Calculated properties

(11$\bar{2}$0)-oriented wurtzite gallium monoarsenide surface [P6$_{3}$mc, #186], GaAs termination above GaAs by r2SCAN meta-GGA => mean in-plane tensile surface stress 0.4 N/m
BaCu$_{2}$F$_{8}$ (barium copper fluoride) [C2, #5], (20$\bar{1}$) surface, F termination above F and Cu by r2SCAN meta-GGA => mean in-plane tensile surface stress 0.8 N/m
neodymium nickel arsenide NdNi2As2 [I4/mmm], (001) surface plane, terminated by a half-occupied layer of Nd, with As beneath by r2SCAN meta-GGA => mean in-plane tensile surface stress 1.1 N/m
MgNi3C [Pm-3m], (110) surface, ending in half a plane of Ni over MgNiC by r2SCAN meta-GGA => mean in-plane tensile surface stress 2.2 N/m